DFT results

r2SCAN meta-GGA predicts that the (11-20) surface of SnSi3CGe3 (R3m) (5.7 Å thick film) has a WF of 5.07 eV.

DFT (PBEsol) predicts that the (110) surface of Sr4Mg3Al (P4/mmm) (5.7 Å thick film) has a WF of 2.67 eV.

HSE12 gives the (100) surface of Ir2Sn3 (C2/c) (9.9 Å thick film) a WF of 4.28 eV.

DFT (PBEsol) gives the (10-10) surface of Sc3FeIn3Ge2 (P-62m) (6.1 Å thick film) a WF of 3.79 eV.

DFT (PBEsol) predicts that the (100) surface of Fe2PtNi (I-4m2) (3.7 Å thick film) has a WF of 4.61 eV.

HSE06 hybrid DFT predicts that the (110) surface of Ti2Ni3Si4 (Cmce) (7.0 Å thick film) has a WF of 4.62 eV.

DFT (PBEsol) gives the (010) surface of Y6CuSe3S2 (C2/m) (17.8 Å thick film) a WF of 2.82 eV.

r2SCAN meta-GGA gives the (10-10) surface of ZrCrGe (P-62m) (5.8 Å thick film) a WF of 3.69 eV.

r2SCAN meta-GGA predicts that the (110) surface of Mg4Ag5Bi (P4/mmm) (4.8 Å film) has a WF of 3.82 eV.

r2SCAN meta-GGA predicts that a (110)-oriented slab of Zr5In3 (t_film ≈ 8 Å, surface ∥ parent {101}_tet, Sn replacing the outermost In) has a WF of 4.03 eV.

r2SCAN+rVV10 gives the (010) surface of Ca2Fe2Ge2N (C2/m) (5.9 Å thick film) a WF of 3.92 eV.

AM05 predicts that the (100) surface of V7Ge (I4/mmm) (10.5 Å thick film) has a WF of 4.17 eV.